Computed values

| Compound | Symmetry | Case | Method | Remark | Electron affinity (EA) [eV] |
|---|---|---|---|---|---|
| orthorhombic Fr2Te3 | Cmc2_1 | (110) surface, 6.9 Å slab | r2SCAN+D4 | - | 2.69 |
| Sc2Ga3AlN6 | Cmmm | (010) surface, 19.2 Å film | DFT-PBEsol | - | 3.42 |
| LiSb3O4Cl2 | Amm2 | (110) surface, 5.6 Å film | DFT-PBEsol | doubtful: the cell's symmetry or starting geometry may have kept it from a lower structure | 3.07 |
| trigonal ordered Ba0.5Ca0.5AuAs | P-3m1 | (11-20) surface, 4.5 Å slab | hybrid DFT (HSE06) | - | 2.70 |
| trirutile-type lithium hexafluorogermanate | - | (101) surface, 8.1 Å slab | DFT (r2SCAN) | - | 1.90 |
| monoclinic ordered Hf0.6Zr0.4S0.8Se1.2 | Cm | two-dimensional crystal, 2L | r2SCAN+D3(BJ) | doubtful | 5.16 |
| orthorhombic SnGe2Se2Te | Cmc2_1 | (110) surface, 17.1 Å slab | DFT (r2SCAN) | - | 3.66 |
| monoclinic InAlTe3 | P2_1/c | (100) surface, 12.4 Å slab | hybrid DFT (HSE06) | - | 4.28 |
| tetragonal ordered MgSe0.5Te0.5 | P4/mmm | (110) surface, 17.1 Å slab | DFT (LDA) | - | 4.48 |
| monoclinic ordered MoS0.5SeTe0.5 | Cm | two-dimensional crystal, 1-layer slab | DFT (LDA) | doubtful | 4.02 |
| tetragonal BeH2 (beryllium hydride) | I-42d | (110) surface, 5.6 Å slab | PBEsol+D3 | - | 3.77 |
| orthorhombic ordered In0.6Al0.4P0.4As0.6 | Imm2 | (100) surface, 6.2 Å slab | DFT-PBEsol | - | 4.86 |
| vacancy-ordered double perovskite cesium tellurium chloride | - | (111) surface, 6.0 Å slab | DFT (r2SCAN) | - | 3.14 |
| rhombohedral ordered Mg0.5Cd0.5Se | R-3m | (11-20) surface, 7.9 Å slab | DFT (r2SCAN) | - | 4.31 |
| Zn2SnGeAs4 | I-4 | (100) surface, 11.5 Å film | DFT (r2SCAN) | - | 4.60 |
| ScTaCo2Bi2 | Pmn21 | (100) surface, 4.3 Å film | HLE16 | - | 4.22 |